At the DFT (PBEsol) level, Pb2Ir3Co3Ca4 [R-3m] (1 + 1 superlattice) shows a magnetic moment of 0.27 μB per atom.